Computed values

Formula  Space group  Theory  Result
Br2ClPbRb  I4/mcm  r²SCAN with spin–orbit coupling  valence spin splitting 0.00 meV; valence spin splitting coefficient α 0.00 eV Å; conduction spin splitting 0.00 meV; conduction spin splitting coefficient α 0.00 eV Å
Br6CuIK2  I4/mmm  r²SCAN with spin–orbit coupling  valence spin splitting 0.00 meV; valence spin splitting coefficient α 0.00 eV Å; conduction spin splitting 0.00 meV; conduction spin splitting coefficient α 0.00 eV Å
C9H8BrN3O  P-1  r²SCAN with spin–orbit coupling  valence spin splitting 0.00 meV; valence spin splitting coefficient α 0.00 eV Å; conduction spin splitting 0.00 meV; conduction spin splitting coefficient α 0.00 eV Å
Al2MgSe4  I-4  r²SCAN with spin–orbit coupling  valence spin splitting 27 meV; valence spin splitting coefficient α 0.23 eV Å; conduction spin splitting 0.00 meV
CuC2NH2Br  P-1  r²SCAN with spin–orbit coupling  valence spin splitting 0.00 meV; valence spin splitting coefficient α 0.00 eV Å; conduction spin splitting 0.00 meV; conduction spin splitting coefficient α 0.00 eV Å
C15H18N4  P-1  r²SCAN with spin–orbit coupling  valence spin splitting 0.00 meV; valence spin splitting coefficient α 0.00 eV Å; conduction spin splitting 0.00 meV; conduction spin splitting coefficient α 0.00 eV Å
Nb3O6Zr  R-3  r²SCAN with spin–orbit coupling  valence spin splitting 0.00 meV; valence spin splitting coefficient α 0.00 eV Å; conduction spin splitting 0.00 meV; conduction spin splitting coefficient α 0.00 eV Å
orthorhombic potassium magnesium chloride  -  r²SCAN with spin–orbit coupling  valence spin splitting 0.00 meV; valence spin splitting coefficient α 0.00 eV Å; conduction spin splitting 0.00 meV; conduction spin splitting coefficient α 0.00 eV Å